When monoclinic Nb2Ru3Ta10 (Cm) is calculated with HISS (remark: doubtful: it includes the strain energy of another functional's geometry), the energy of mixing from Nb4Ru and Ta4Ru in the R-3m structure is -26.68 meV/atom.